Computed values

formula; case; method; remark; charge state stable throughout the band gap of Si0.75Ge0.25 [e]
near-interface V_Si-2H complex at SiO2 on Si0.75Ge0.25(001) coherently strained to Si; within Si0.75Ge0.25, 0.9 Å from interface no. 1; HISS; "one site in one model; shallow levels aren't counted; includes a wider rearrangement of the stack"; 0.00